With HSE06 on r2SCAN geometries, we obtain for an O atom (bonded to 1 Ga and 3 Zn; 3.98 Å from the defect) at interstitial H (charge -1; as H on metal; nearest metals Zn at 1.7 Å, In at 1.9 Å, Ga at 2.9 Å, In at 3.1 Å and Ga at 3.5 Å) in InGaZnO4 quenched into the amorphous state at 270 K ps⁻¹ (remark: such values missed their lab check; a learned potential made the glass; usually not the lowest form at this charge; includes a lasting rearrangement of the glass) a quadrupole coupling C_Q of ¹⁷O of -3.31 MHz.

Calculations on an O atom (of a hydroxyl; neighbours Zn at 2.00 Å (which has 4 O), In at 2.21 Å (5 O), In at 2.27 Å (6 O); H at 0.971 Å; 0.97 Å from the defect) at interstitial H (charge +1; as a hydroxyl; nearest metals Zn at 2.2 Å, Ga at 2.5 Å, In at 2.6 Å, In at 2.9 Å and In at 2.9 Å) in amorphous indium gallium zinc oxide with an atomic ratio of In:Ga:Zn = 3:1:2 with LAK on r2SCAN geometries (remark: such values missed their lab check; a learned potential made the glass) yield a quadrupole coupling C_Q of ¹⁷O of -6.86 MHz and a field-gradient asymmetry η of 0.09.

With HSE06 on r2SCAN geometries, we obtain for an O atom (bonded to 2 In and 1 Zn; 3.42 Å from the defect) at interstitial H (charge -1; as H on metal; nearest metals In at 1.8 Å, In at 2.2 Å, Zn at 2.4 Å, In at 2.5 Å and In at 3.1 Å) in amorphous indium gallium zinc oxide with an atomic ratio of In:Ga:Zn = 4:2:3 (remark: such values missed their lab check; a learned potential made the glass; usually not the lowest form at this charge) a quadrupole coupling C_Q of ¹⁷O of 5.21 MHz.

Calculations on an O atom (bonded to 4 In; 3.78 Å from the defect) at an O vacancy (charge +2; the missing O was bonded to 2 In and 1 Ga; nearest metals In at 2.1 Å, Ga at 2.4 Å, In at 2.8 Å, In at 3.1 Å and In at 3.5 Å) in amorphous In-Ga oxide (In:Ga = 3:1) with r2SCAN meta-GGA (remark: such values missed their lab check; a learned potential made the glass; includes a lasting rearrangement of the glass) yield a quadrupole coupling C_Q of ¹⁷O of -2.98 MHz and a field-gradient asymmetry η of 0.72.

With LAK on r2SCAN geometries, we obtain for an O atom (bonded to 3 In; 3.84 Å from the defect) at an O vacancy (charge 0; the missing O was bonded to 3 In; nearest metals In at 1.8 Å, In at 1.8 Å, In at 3.0 Å, In at 3.2 Å and In at 3.5 Å) in amorphous indium gallium zinc oxide with an atomic ratio of In:Ga:Zn = 10:1:1 (remark: such values missed their lab check; a learned potential made the glass) a quadrupole coupling C_Q of ¹⁷O of 5.33 MHz.

With HSE06 on r2SCAN geometries, we obtain for an O atom (bonded to 2 Ga and 1 Zn; 3.66 Å from the defect) at an O vacancy holding one H (charge +1; as H on metal; the missing O was bonded to 1 In and 2 Ga; nearest metals Ga at 1.9 Å, Ga at 1.9 Å, In at 2.7 Å, Zn at 3.4 Å and In at 3.5 Å) in amorphous indium gallium zinc oxide with an atomic ratio of In:Ga:Zn = 1:3:2 (remark: such values missed their lab check; a learned potential made the glass) a quadrupole coupling C_Q of ¹⁷O of 5.70 MHz.

Calculations on an O atom (of a hydroxyl; neighbours Ga at 1.86 Å (which has 4 O), In at 2.14 Å (5 O); H at 1.038 Å; 1.04 Å from the defect) at interstitial H (charge +1; as a hydroxyl; nearest metals Ga at 2.4 Å, In at 2.7 Å, Ga at 2.8 Å, In at 2.9 Å and In at 3.1 Å) in amorphous In-Ga oxide (In:Ga = 1:1) with HSE06 on r2SCAN geometries (remark: such values missed their lab check; a learned potential made the glass; includes a lasting rearrangement of the glass) yield a quadrupole coupling C_Q of ¹⁷O of 6.15 MHz and a field-gradient asymmetry η of 0.06.

Calculations on an O atom (bonded to 2 In and 1 Ga at 1.91 to 2.19 Å) in amorphous In-Ga-O with In:Ga = 1:5 (quenched structure 1, no defects) with LAK on r2SCAN geometries (remark: such values missed their lab check; a learned potential made the glass; the sign means little, as η is near 1) yield a quadrupole coupling C_Q of ¹⁷O of -3.76 MHz.

Calculations on an O atom (bonded to 2 Ga and 1 Zn; to 1 In and 2 Ga without the defect; 3.18 Å from the defect) at an O vacancy holding one H (charge -1; as H on metal; the missing O was bonded to 2 In and 2 Zn; nearest metals In at 2.2 Å, In at 2.2 Å, Zn at 2.5 Å, Zn at 2.9 Å and Zn at 3.0 Å) in amorphous indium gallium zinc oxide with an atomic ratio of In:Ga:Zn = 2:1:2 with LAK on r2SCAN geometries (remark: such values missed their lab check; a learned potential made the glass; it may ionize in a larger cell; metals trap two of the electrons, and in HSE06 such forms are almost never as stable as charge +1; includes a lasting rearrangement of the glass) yield a quadrupole coupling C_Q of ¹⁷O of 4.05 MHz.

Calculations on an O atom (bonded to 1 In, 1 Ga and 1 Zn; 3.62 Å from the defect) at interstitial H (charge -1; as a hydroxyl; nearest metals Ga at 2.4 Å, In at 2.6 Å, Zn at 2.9 Å, Ga at 3.1 Å and Ga at 3.3 Å) in amorphous indium gallium zinc oxide with an atomic ratio of In:Ga:Zn = 1:1:2 with r2SCAN meta-GGA (remark: such values missed their lab check; a learned potential made the glass; metals trap two of the electrons, and in HSE06 such forms are almost never as stable as charge +1; includes a lasting rearrangement of the glass) yield a quadrupole coupling C_Q of ¹⁷O of 4.24 MHz and a field-gradient asymmetry η of 0.15.

With HSE06 on r2SCAN geometries, we obtain for an O atom (bonded to 1 In and 3 Zn at 2.00 to 2.17 Å) in amorphous In-Zn-O with In:Zn = 1:3 (quenched structure 2, no defects) (remark: such values missed their lab check; a learned potential made the glass) a quadrupole coupling C_Q of ¹⁷O of 3.04 MHz.

Calculations on an O atom (bonded to 3 In and 1 Zn at 2.06 to 2.27 Å) in amorphous In-Ga-Zn oxide (In:Ga:Zn = 5:1:6) (defect-free, quenched sample 1) with r2SCAN with semicore states (remark: such values missed their lab check; a learned potential made the glass) yield a quadrupole coupling C_Q of ¹⁷O of -1.04 MHz.